DFT results

* ABC-type thermal ALD of TiSi2 (A = TiBr4, B = SiHCl3, C = H2) on the Si-terminated C54-TiSi2(111) surface, doses: 10 Pa for 2 s then 100 Pa for 10 s then 100 Pa for 10 s, with 5 s purges: a mean-field microkinetic model on r2SCAN+rVV10//rev-vdW-DF2 (worse than guessing on published processes) (remark: this model missed its lab check; saturation is unsure, as dense layers rebuild the surface; no growth of TiSi2; that may be false, as this functional puts deposition too far uphill; not yet steady) net areal density of Si atoms added per cycle at 200 °C 0.0062 atoms/nm², net areal density of Ti atoms added per cycle at 200 °C 0.00 atoms/nm²